Computed values

Task: estimate the HSE06@PBE result for the (100) facet of α-LiSiNO (5.2 Å film).
Answer: E_vac − E_CBM 1.97 eV

Q: What does HSE06@PBE give for the (110) facet of α-ZnCl2 (5.8 Å film)?
A: The E_vac − E_CBM is 2.58 eV.

Task: estimate the DFT-r2SCAN result for the (11-20) facet of Pb2 S2 Se1 Sn1 (P3m1) (4.3 Å film).
Answer: E_vac − E_CBM 3.16 eV

Task: estimate the DFT-PBEsol result for the (010) facet of As1 In3 P1 Sb1 (Imm2) (6.5 Å film).
Answer: E_vac − E_CBM 4.59 eV

Task: estimate the DFT-PBEsol result for the (0001) facet of alpha-quartz SiO2 (P3_221) (5.5 Å film).
Answer: E_vac − E_CBM 4.78 eV
In the lab, SiO2 (phase not stated) shows an electron affinity of 0.9 eV.

Q: What does DFT-r2SCAN give for an ultrathin sheet of Ga1 In1 Se1 Te1 (P3m1) (1 layer) (remark: doubtful)?
A: The E_vac − E_CBM is 4.03 eV.

Q: What does rev-vdW-DF2 give for a sheet of WMoO6 (Amm2) (1 layer) (remark: doubtful)?
A: The E_vac − E_CBM is 8.18 eV.

Q: What does DFT-r2SCAN give for the (11-20) facet of Ga1 In4 P5 (R3m) (8.2 Å film)?
A: The E_vac − E_CBM is 3.84 eV.

Q: What does DFT (LDA) give for an ultrathin sheet of Cd1 Cl4 Ni1 (C2/m) (1 layer)?
A: The E_vac − E_CBM is 5.65 eV.

Task: estimate the HSE06@PBE result for the (010) facet of As2 Ge1 Mg1 (Pna2_1) (8.4 Å film).
Answer: E_vac − E_CBM 3.94 eV

Task: estimate the HSE06@PBE result for an ultrathin sheet of Ga2 Se1 Te1 (R3m) (2 layers) (remark: doubtful).
Answer: E_vac − E_CBM 3.53 eV

Q: What does RPBE give for the (100) facet of Ag2 K1 Sb1 Te4 (I-42m) (7.3 Å film)?
A: The E_vac − E_CBM is 3.50 eV.